[r²SCAN] indium gallium aluminum arsenide InGa2Al3As6 [P3m1, #156] (remark: doubtful): static dielectric constant = 11.7
[HSE06+D3(BJ)] ThCaIBr5 [P1, #1]: compression modulus = 18 GPa
[r²SCAN] antifluorite SnCa2, -1% uniaxial deformation along [001]: strain energy E_s = 0.761 meV/atom, uniaxial tensile stress (negative in compression) = -0.644 GPa
[N12] strontium calcium oxide SrCa5O6 [C2/m, #12], ε_biax = -0.5% in the (001) plane: strain energy E_s = 0.691 meV/atom, average in-plane stress (tensile positive) = -1.208 GPa
[r²SCAN] GaInCu2Se2Te2 [C2, #5]: unit-cell edge length a = 8.378 Å, b-axis length = 11.81 Å, c-axis lattice parameter = 5.924 Å, density = 5.798 g/cc, mean NN distance = 2.499 Å, β (conventional cell) = 134.9 degrees
[r²SCAN] intermetallic HfRhPtIn [I-4m2, #119]: density = 14.42 g/cc, mean NN distance = 2.845 Å, unit-cell edge length a = 4.232 Å, c-axis lattice parameter = 7.606 Å, average nearest-neighbor distance at the 12-coordinate Hf site = 2.894 Å
[rMGGAC] Fr6Te2SeS [P3]: hole effective mass (harmonic mean over directions) = 1.473 m0
[r²SCAN] rock-salt ScS, -2.25% uniaxial deformation along [001] (remark: without LO-TO splitting): highest optical phonon frequency at Γ = 364 cm^-1
[HSEsol] CoB2 [P63/mmc]: density of states within about 0.2 eV of the Fermi energy = 0.253 states/eV per atom
[HSEsol] ordered Al0.5Ga0.5Pd [Cmcm, #63]: volume per atom = 14.0 Å3/atom
[HSE06+D3(BJ)] Sc2GeS4 [R-3m], on the lattice of Sc2GeSe4: theoretical E_g = 0.00 eV
[GGA-PBEsol] zirconium tin oxide ZrSnO4 [Cmmm, #65]: wavenumber of the lowest-lying optical phonon at the Brillouin zone centre (negative if imaginary) = 116.7 cm^-1